Simulation summary

Hf3Pb4Y4Zr (C2/m) by r²SCAN → average distance from the Pb site to its 9 nearest neighbors 3.151 Å